DFT results

At the HSE level, Sc substituting for Ca in Ca2NbNi3As4 (space group C222) (1 in 6) shows a density of states within about 0.4 eV of the Fermi level of 0.353 states/eV per atom.
At the r²SCAN level, BeCdSi2P4 (space group I-4) shows a density of 3.315 g/cm³, a mean distance to the nearest neighbour of 2.271 Å, a lattice constant a of 5.374 Å, a lattice constant c of 10.46 Å and a mean distance from Si to its 4 nearest neighbours of 2.259 Å.